First-principles data

## a-Ga-Zn-O (cation ratio Ga:Zn = 1:2), Ga atom (bonded to 4 O; 3.02 Å from the defect) at an O vacancy (charge +2; the missing O was bonded to 1 Ga and 2 Zn; nearest metals Ga at 1.9 Å, Zn at 2.6 Å, Zn at 3.0 Å, Ga at 3.0 Å and Zn at 3.6 Å)
LAK on r²SCAN geometries results
remark: such values missed their lab check; a learned potential made the glass
⁷¹Ga quadrupole coupling constant (C_Q): 18.4 MHz

## a-In-Ga-O (cation ratio In:Ga = 3:1), Ga atom (bonded to 4 O; 2.83 Å from the defect) at an O vacancy holding one H (charge +1; as H on metal; the missing O was bonded to 3 In; nearest metals In at 2.2 Å, In at 2.5 Å, In at 2.6 Å, In at 2.8 Å and Ga at 3.0 Å)
DFT (r2SCAN) results
remark: not checked against measurements; a learned potential made the glass; without the cell's charged background, about 0.2 eV higher per unit of positive charge; with the core hole its sign may differ
Ga 1s binding energy shift in the initial-state approximation, relative to the Ga mean in the pristine film: 0.04 eV
initial-state Ga 1s core-level binding energy shift relative to the same atom in the defect-free structure: -0.01 eV